ScOBr (scandium oxybromide) (#12), on the lattice of ScOI by HSE06+D3(BJ) (remark: doubtful) → conduction-band effective mass 1.69 mₑ